First-principles data

compound  space group  system  theory  remark  result
tetragonal scheelite BiVO<sub>4</sub>  -  -  HSE  -  calculated min. direct gap 3.33 eV
Sr<sub>2</sub>NH  R-3m, No. 166  -  r²SCAN+rVV10  -  mass per unit volume 4.05 g/cc; cohesion energy 3.56 eV/atom
CaCo2P2  I4/mmm  -  r²SCAN  -  modulus of elasticity in shear 87 GPa; Young's modulus E 202 GPa
RbAlO<sub>2</sub>  Pna2<sub>1</sub>, No. 33  -  GGA-PBE  -  net magnetization 0.0 μB per atom
RbBrCl<sub>2</sub>  P6<sub>2</sub>22, No. 180  -  HSE  -  calculated min. direct gap 4.06 eV
Tl<sub>3</sub>ErBr<sub>6</sub>  C2, No. 5  -  r²SCAN+rVV10  -  volume per atom 38 Å³ per atom
CePa<sub>2</sub>O<sub>7</sub>  R-3m, No. 166  -  r²SCAN+U  -  volume per atom 14 Å³ per atom
PmMg<sub>15</sub>Pb<sub>8</sub>  F-43m, No. 216  -  r²SCAN  -  volume per atom 27 Å³ per atom
NaAg<sub>3</sub>O<sub>2</sub>  Ibam, No. 72  -  HSE  -  calculated VBM–CBM gap 1.8 eV
Al(OH)F2  I41/amd  -  r²SCAN+rVV10  -  calculated min. direct gap 6.26 eV
Mg(ClO<sub>4</sub>)<sub>2</sub>·4H<sub>2</sub>O  C2/m, No. 12  -  DD-r²SCANH  -  calculated VBM–CBM gap 10.8 eV
Na<sub>6</sub>Ni<sub>3</sub>Sn<sub>7</sub>O<sub>20</sub>  P-1, No. 2  -  r²SCAN+U  -  volume per atom 13 Å³ per atom
KCuSe  P-6m2, No. 187  -  r²SCAN  -  mass per unit volume 4.17 g/cc; energy above the convex hull of competing phases 12 meV/atom
LiSO<sub>3</sub>F  C2/m, No. 12  -  r²SCAN+rVV10  -  formation energy from the elements -2.0 eV/atom
CeFe3Rh12  R-3m, no. 166  -  r²SCAN  -  maximum local magnetic moment 3.42 μ_B; magnetisation μ<sub>0M</sub> 0.00 T; unsigned degree of spin polarisation at E<sub>F</sub> 0.0 %; ferromagnetic stabilization energy relative to the lowest competing magnetic order -19 meV per magnetic atom
Ta<sub>3</sub>SI<sub>7</sub>  P6<sub>3</sub>mc, No. 186  -  r²SCAN+rVV10  -  formation energy from the elements -0.7 eV/atom
ZnFeGaSe4  I-4  -  r²SCAN  -  maximum local magnetic moment 3.61 μ_B; magnetisation μ<sub>0M</sub> 0.00 T; ferromagnetic stabilization energy relative to the lowest competing magnetic order -65 meV per magnetic atom
NaBa<sub>2</sub>IO<sub>6</sub>  Fm-3m, No. 225  -  AFQMC on the volume (against r²SCAN)  -  volume correction ΔV/V from AFQMC -1.4 %
Tl2PS3  P-1  -  r²SCAN+rVV10  -  bulk modulus B<sub>0</sub> 19 GPa
Y<sub>2</sub>MnRh<sub>3</sub>  R-3m, No. 166  -  GGA-PBE  -  net magnetization 0.5 μB per atom
Rb<sub>2</sub>CrCl<sub>4</sub>  P2<sub>1</sub>/c, No. 14  -  r²SCAN+U+rVV10  -  calculated min. direct gap 2.41 eV
K<sub>2</sub>SrBe<sub>2</sub>F<sub>8</sub>  R-3m, No. 166  -  r²SCAN  -  formation energy from the elements -3.6 eV/atom
YbFeGe  C2/m, No. 12  -  r²SCAN  -  mass per unit volume 8.56 g/cc; energy above the convex hull of competing phases 233 meV/atom; cohesion energy 3.84 eV/atom; DOS at the Fermi level 1.09 per eV per atom
La<sub>2</sub>CuAlO<sub>6</sub>  R-3, No. 148  -  HSE  -  calculated VBM–CBM gap 2.5 eV
K3P  P63/mmc  gap: G0W0, wavelength: 589, thickness: 500  r²SCAN+rVV10 with independent particles and G0W0's gap  -  variation of the optical absorption onset with polarisation 0.17 eV; absorption coefficient at 589 nm 10.83 per μm; maximum theoretical power conversion efficiency (PCE) of a solar absorber layer 500 nm thick 29.3 %; IPA optical dielectric constant 5.69
Li<sub>3</sub>Co<sub>2</sub>O<sub>6</sub>  Fdd2, No. 43  -  r²SCAN+U  -  mass per unit volume 4.09 g/cc; energy above the convex hull of competing phases 137 meV/atom
SnIrS  P2<sub>1</sub>/c, No. 14  -  r²SCAN+rVV10  -  mass per unit volume 10.16 g/cc; energy above the convex hull of competing phases -29 meV/atom; cohesion energy 5.25 eV/atom
AgSeS2  C2  no spin  GGA-PBE  -  formation energy from the elements 0.1 eV/atom
KNi<sub>2</sub>(PO<sub>4</sub>)<sub>2</sub>  R-3, No. 148  -  r²SCAN  the magnetic order is undecided  maximum local magnetic moment 1.40 μ_B; magnetisation μ<sub>0M</sub> 0.21 T; unsigned degree of spin polarisation at E<sub>F</sub> 76 %; ferromagnetic stabilization energy relative to the lowest competing magnetic order 0.0 meV per magnetic atom
Mn<sub>3</sub>GaN  R-3m, No. 166  -  GGA-PBE  -  formation energy from the elements -0.3 eV/atom
MnInBr<sub>3</sub>  Pnma, No. 62  -  r²SCAN+U+rVV10  -  maximum local magnetic moment 4.52 μ_B; magnetisation μ<sub>0M</sub> 0.00 T; ferromagnetic stabilization energy relative to the lowest competing magnetic order -1 meV per magnetic atom
SrNdNiO<sub>4</sub>  I4mm, No. 107  -  GGA-PBE  -  volume per atom 13 Å³ per atom